Computed values

Ge1 Mg6 Sn2 in Immm (300 K) was studied in r²SCAN, where its median free path (heat carriers) equals 49 nm, its median speed (heat carriers) equals 2.6 km/s and its median lifetime (heat carriers) equals 16 ps.
palladium disulfide in C2/m (300 K) was studied in r2SCAN+rVV10, where its median free path (heat carriers) equals 43 nm, its median speed (heat carriers) equals 2.6 km/s and its median lifetime (heat carriers) equals 13 ps.
Ge3P4 in P-43m (at 600 K) was studied in r²SCAN, where its median free path (heat carriers) equals 43 nm, its median speed (heat carriers) equals 2.6 km/s and its median lifetime (heat carriers) equals 15 ps.
Within r²SCAN, Ge1 Si1 Ti1 in C2/c (600 K) is found to have a median free path (heat carriers) of 15 nm, a median speed (heat carriers) of 3.4 km/s and a median lifetime (heat carriers) of 4.0 ps.
Within r²SCAN, β-molybdenum(VI) oxide (300 K) is found to have a median free path (heat carriers) of 6.3 nm, a median speed (heat carriers) of 3.0 km/s and a median lifetime (heat carriers) of 2.2 ps.
Within r2SCAN+U, Co1 O6 Sr3 Y1 in R-3c (600 K) is found to have a median free path (heat carriers) of 15 nm, a median speed (heat carriers) of 3.3 km/s and a median lifetime (heat carriers) of 3.5 ps.
Within r2SCAN+rVV10, Ba3 In1 La1 S6 in R-3c (600 K) is found to have a median free path (heat carriers) of 16 nm, a median speed (heat carriers) of 2.3 km/s and a median lifetime (heat carriers) of 5.9 ps.
Cl9 Rb3 W2 in P6_3/mmc (300 K) was studied in r2SCAN+U+rVV10, where its median free path (heat carriers) equals 6.9 nm, its median speed (heat carriers) equals 1.5 km/s and its median lifetime (heat carriers) equals 4.4 ps.
Cr3 Mg2 S8 V1 in R-3m (600 K) was studied in r²SCAN, where its median free path (heat carriers) equals 29 nm, its median speed (heat carriers) equals 3.6 km/s and its median lifetime (heat carriers) equals 7.3 ps.
Within r2SCAN+rVV10, ZnGeSe2 in P3m1 (at 300 K) is found to have a median free path (heat carriers) of 35 nm, a median speed (heat carriers) of 1.9 km/s and a median lifetime (heat carriers) of 16 ps.
Ca1 Co2 F6 in P-31m (300 K) was studied in r2SCAN+U, where its median free path (heat carriers) equals 18 nm, its median speed (heat carriers) equals 2.6 km/s and its median lifetime (heat carriers) equals 6.0 ps.
sillenite-type Bi12VO20 (300 K) was studied in r2SCAN+U, where its median free path (heat carriers) equals 18 nm, its median speed (heat carriers) equals 1.6 km/s and its median lifetime (heat carriers) equals 9.3 ps.
Within r²SCAN, Ca1 O4 Rh2 in Pnma (600 K) is found to have a median free path (heat carriers) of 20 nm, a median speed (heat carriers) of 3.7 km/s and a median lifetime (heat carriers) of 4.4 ps.
S2 Sm1 Tl1 in R-3m (300 K) was studied in r2SCAN+rVV10, where its median free path (heat carriers) equals 11 nm, its median speed (heat carriers) equals 1.9 km/s and its median lifetime (heat carriers) equals 5.7 ps.
Ba2 N3 Nb1 in C2/c (300 K) was studied in r²SCAN, where its median free path (heat carriers) equals 22 nm, its median speed (heat carriers) equals 2.2 km/s and its median lifetime (heat carriers) equals 9.9 ps.
Within r2SCAN+U+rVV10, Mo1 O2 Sn1 in P2/c (300 K) is found to have a median free path (heat carriers) of 16 nm, a median speed (heat carriers) of 2.4 km/s and a median lifetime (heat carriers) of 5.1 ps.